First-principles data

Q: What does binary-encounter-Bethe (BEB) theory on Hartree-Fock orbitals with an ωB97M-V threshold give for gaseous SiCl2(NCMe) (name: (acetonitrile)dichlorosilicon) (remark: this method missed its lab check)?
A: The maximum total electron-impact ionization cross section is 15.8 Å².